With BLYP, we obtain for Nb2CuAl (Pmmm) (remark: doubtful) a mean Fermi velocity ⟨vF⟩ of 3.444 10⁵ m/s.

With DFT-r2SCAN, we obtain for MgRuP2 (R3m) a mean Fermi velocity ⟨vF⟩ of 3.586 10⁵ m/s.

Calculations on CrB-type SrSi (Cmcm) with DFT (LDA) (remark: doubtful) yield a mean Fermi velocity ⟨vF⟩ of 3.590 10⁵ m/s.

With DFT-PBE, we obtain for NbAlN2 (P-3m1) (-2.4% biaxial strain in the (0001) plane) (remark: doubtful) a mean Fermi velocity ⟨vF⟩ of 4.503 10⁵ m/s.

Calculations on SnHgSeTe (R3m) with PBE+D3(BJ) yield a mean Fermi velocity ⟨vF⟩ of 2.579 10⁵ m/s.

With DFT (LDA), we obtain for PdNiSi (F-43m) a mean Fermi velocity ⟨vF⟩ of 7.200 10⁵ m/s, a single-crystal elastic constant C11 of 207.4 GPa, a single-crystal elastic constant C12 of 177.3 GPa and a single-crystal elastic constant C44 of -7.60 GPa.

With PW91, we obtain for manganese telluride (MnTe) (P6_3/mmc) (at 3 GPa) a mean Fermi velocity ⟨vF⟩ of 3.044 10⁵ m/s and a largest local magnetic moment (spin contribution) of 3.525 Bohr magnetons. When MnTe (NiAs type, P63/mmc) at ambient pressure is measured, the ordered moment is 5 μB (for Mn).

Calculations on Bi2CuSn (Pm) with DFT-PBEsol (remark: doubtful) yield a mean Fermi velocity ⟨vF⟩ of 8.610 10⁵ m/s.